First-principles data

## SiF3 adsorbed on Ir(100)
rev-vdW-DF2 results
nearest surface Ir distance from adsorbate Si: 2.34 Å
intramolecular F–Si bond length of the adsorbed species: 1.60 Å